Simulation summary

Sn2GeSi3N8 in Pm | r²SCAN | electron effective mass m* 0.33 m₀
La3NbO7 in Cmcm, +2.4% uniaxial deformation along [100] | r²SCAN (remark: doubtful) | electron effective mass m* 1.60 m₀
AlB5N6 in Cm | rev-vdW-DF2 (remark: doubtful) | electron effective mass m* 0.51 m₀
CdInAlSe4, isolated sheet | PBE+D3(BJ) | electron effective mass m* 0.15 m₀
CsAlO2 in Fd-3m | GGA-PBEsol | electron effective mass m* 0.34 m₀
β-quartz SiO2, biaxially strained by -1% in the (10-10) plane | SCAN | electron effective mass m* 0.53 m₀; vs lab value: SiO2 (amorphous): electron mass = 0.5 m_e (film, tunnelling effective mass, thermally grown thin oxide, Fowler-Nordheim tunnelling)
KLaSn2O6 in P4/mmm | DFT-LDA | electron effective mass m* 0.18 m₀
ScGaN2 in P3m1, biaxially strained by +4.5% in the (11-20) plane | DFT-LDA | electron effective mass m* 0.21 m₀
Cs3AgO in P63/mmc, -1% biaxial strain in the (10-10) plane | GGA-PBEsol (remark: doubtful) | electron effective mass m* 0.56 m₀
Pb3ZrTi2O9 in Pm, +1.6% equibiaxial strain in (010), other strain components zero | GGA-PBE (remark: doubtful) | electron effective mass m* 1.29 m₀
BaPbTiSnO6 in P42/mmc, -0.8% uniaxial deformation along [001] | RPBE (remark: doubtful) | electron effective mass m* 0.58 m₀
Pb2SbNbO6 in Pmm2 | GGA-PBE | electron effective mass m* 0.52 m₀
LiAlSn2O6 in R3, biaxially strained by +2.4% in the (0001) plane | GGA-PBEsol | electron effective mass m* 0.28 m₀
CdZn4S4Se in R3m | GGA-PBEsol | electron effective mass m* 0.14 m₀
SnZnO2 in P4mm, under 1.5 GPa | r²SCAN+rVV10 | electron effective mass m* 0.46 m₀
MgTiO3 in C2/m, +3% equibiaxial strain in (001), other strain components zero | GGA-PBEsol | electron effective mass m* 4.82 m₀